{"formula": "shorted metal-ferroelectric-metal structure of Pca2_1 Hf0.5Zr0.5O2(001) with W(110) as top and bottom electrodes", "case": "thickness 8 cation layers, ordered alloy, in-plane biaxial strain -1%, bcc-W strained to the film's lattice, single domain, abrupt interfaces, cubic fluorite as the polarization reference", "xc": "PBEsol with a finer k-mesh on r2SCAN+rVV10 geometries", "remark": "the same calculation in HSE06 missed its lab check", "electron barrier (interface that the polarization points away from) [eV]": 1.44, "electron barrier (interface that the polarization points toward) [eV]": 1.63, "hole barrier (interface that the polarization points away from) [eV]": 2.62, "hole barrier (interface that the polarization points toward) [eV]": 2.43}
{"formula": "Ag", "sg": "Fm-3m, #225", "case": "bound vacancy–fluorine pair, fluorine uptake from HF with H2 evolution, at a site bordered by 12 Ag, counting the cost of creating the vacancy", "xc": "r2SCAN meta-GGA", "remark": "not checked against measurements", "solution energy (without zero-point energy) [eV]": 1.10}